Formula & Symmetry & Case & Functional & Result \\
\hline
monoclinic Hg5Cd5Te2S8 & P2_1, No. 4 & - & r²SCAN & formation energy -0.49 eV/atom \\
Y2RhCuAs2 & Pmmn & - & r²SCAN & magnetic moment per atom 0.00 μB per atom \\
CuIn31P31I & R3m & - & GGA-PBEsol & formation energy -0.20 eV/atom \\
MgSb2S4 & Pnma & (001) surface & r²SCAN & surface energy 0.24 J/m2 \\
triclinic Al3O4(OH) & P1, No. 1 & - & DD-r2SCANH & DD-r²SCANH direct–fundamental gap difference E_g,dir − E_g 0.00 eV \\
orthorhombic ReGe2 & Pnma, No. 62 & - & r²SCAN & ρ_calc 11.92 g/cc; formation energy with respect to competing phases 154 meV/atom; E_coh 4.95 eV/atom; density of states at the Fermi level 0.36 per eV per atom \\
monoclinic cuprous oxide & C2/m, No. 12 & - & r2SCAN+U & magnetic moment per atom 0.00 μB per atom \\
orthorhombic AgS2 & Pnnm, No. 58 & - & r2SCAN+rVV10 & formation energy -0.09 eV/atom \\